Simulation summary

Calculations on zinc oxide (ZnO) [Pm-3n] with r2SCAN meta-GGA yield an E_form of -1.53 eV/atom. In the lab, ZnO (wurtzite, P63mc) shows a formation enthalpy of -350 kJ/mol (300 K).
Calculations on Sr2SbF [Cmcm] with r2SCAN meta-GGA yield a D_calc of 4.54 g/cm³, a decomposition energy ΔEd (compound minus competing phases) of 0 meV per atom and a cohesive energy of 4.15 eV/atom.
Calculations on monoclinic barium bismuthate [C2/m] with r2SCAN meta-GGA yield a D_calc of 7.90 g/cm³, a decomposition energy ΔEd (compound minus competing phases) of -21 meV per atom and a cohesive energy of 4.56 eV/atom. In the lab, BaBiO3 (orthorhombic) shows a density of 7.88 g/cm³.
Calculations on MoFe2Ru3 [R-3m] with r2SCAN meta-GGA yield a D_calc of 10.47 g/cm³, a decomposition energy ΔEd (compound minus competing phases) of 100 meV per atom, a cohesive energy of 5.58 eV/atom and a D(EF) of 0.64 per eV per atom.
Calculations on a (10-14)-oriented Mn2FeRuO6 surface [R3] with r²SCAN+U yield a surface energy σ of 1.22 J/m².
Calculations on a (010)-oriented Sm2MoMn3Ge4 surface [C222] with r2SCAN meta-GGA yield a surface energy σ of 1.39 J/m².
With r2SCAN meta-GGA, we obtain for FeNi2Au [Pmc21] an E_form of -0.04 eV/atom.
With r²SCAN+U, we obtain for NiGeWO6 [Pnc2] a maximum local magnetic moment of 1.70 μB, a μ_0M_s of 0.00 T and an energy gain of the FM state over the most stable alternative spin configuration of -4 meV per magnetic atom.
With GGA-PBEsol, we obtain for ZrTi2Rh [Cmcm] a K0 of 123 GPa.
With r2SCAN meta-GGA, we obtain for TiCr2Ir3 [P42/mcm] an E_form of -0.50 eV/atom.
Calculations on lanthanum dialuminide (LaAl2) [Imma] with r2SCAN meta-GGA yield a D_calc of 4.15 g/cm³, a decomposition energy ΔEd (compound minus competing phases) of 31 meV per atom, a cohesive energy of 4.22 eV/atom and a D(EF) of 0.57 per eV per atom. Experiment gives LaAl2 (Fd-3m) a density of 4.74 g/cm³ (X-ray density).
With r²SCAN+U, we obtain for Li2V3O5 [C2/m] a current spin polarization along the optimal direction of 0.00 %, a maximum altermagnetic splitting ΔE_max of 0.00 eV and an avg. altermagnetic splitting ΔE_avg of 0.000 eV.
Calculations on Al4Mo6O15 [R-3c] with r²SCAN+U yield a maximum local magnetic moment of 1.67 μB and an energy gain of the FM state over the most stable alternative spin configuration of -437 meV per magnetic atom.
With r²SCAN+U, we obtain for Zn4TiO5 [Pmn21] an E_form of -1.93 eV/atom.
Calculations on GdWC2 [Pnma] with r2SCAN meta-GGA (remark: the magnetic order is undecided) yield a net magnetic moment μ of 0.00 μB/atom.
With r²SCAN+rVV10, we obtain for rock-salt indium antimonide an E_form of -0.06 eV/atom. In experiments on InSb (F-43m), the formation enthalpy is -7.44 kcal/mol, or -0.161 eV/atom (298 K).
Calculations on a (100)-oriented Ti3Mn2FeN surface [F-43m] with r2SCAN meta-GGA yield a surface energy σ of 2.67 J/m².
Calculations on Sr2SnWO6 [P-1] with r²SCAN+rVV10 yield a D_calc of 6.47 g/cm³, a decomposition energy ΔEd (compound minus competing phases) of 53 meV per atom and a cohesive energy of 5.96 eV/atom.
Calculations on Zn11Fe2O14 [P2/m] with r²SCAN+U yield a net magnetic moment μ of 0.00 μB/atom.
With r2SCAN meta-GGA, we obtain for La3Ti2N6 [I4/mmm] a K0 of 163 GPa.
Calculations on Al2WO6 [Pbcn] (start: r²SCAN) with derived from DFT (r²SCAN) yield a r²SCAN bandgap before the G₀W₀ correction of 2.93 eV.
With r²SCAN+rVV10, we obtain for MoMn3As3 [P-1] a D_calc of 6.92 g/cm³, a decomposition energy ΔEd (compound minus competing phases) of 25 meV per atom, a cohesive energy of 4.02 eV/atom and a D(EF) of 0.36 per eV per atom.
With G0W0@r²SCAN, before the exciton, we obtain for ScMoO4F [C2/c] a calculated G₀W₀ quasiparticle gap (excitonic effects neglected) of 6.65 eV.
With r²SCAN+rVV10, we obtain for CaY2Po4 [Cmcm] a net magnetic moment μ of 0.00 μB/atom.